{"compound": "ordered Zr0.25Ti0.75N", "space_group": "Cmmm", "method": "r2SCAN", "density of states within about 0.2 eV of the Fermi level [states/eV per atom]": 0.426}
{"compound": "D022 titanium trialuminide", "method": "r2SCAN", "density of states within about 0.2 eV of the Fermi level [states/eV per atom]": 0.404, "mean Fermi velocity [10⁵ m/s]": 4.999, "Drude plasma energy (mean over directions) [eV]": 4.412, "Drude plasma energy (in the basal plane) [eV]": 4.553, "Drude plasma energy (along c) [eV]": 4.113, "resistivity times mean free path, ρλ (mean over directions) [10⁻¹⁶ Ω m²]": 14.35}
{"compound": "Sr-Pd compound SrPd5", "space_group": "P6/mmm", "method": "LDA", "density of states within about 0.2 eV of the Fermi level [states/eV per atom]": 0.891}
{"compound": "hafnium zirconium molybdenum nitride (HfZrMo2N4)", "space_group": "P4/mmm", "system": "same cell size and shape as HfZrTi2N4", "method": "PBEsol", "density of states within about 0.2 eV of the Fermi level [states/eV per atom]": 0.631}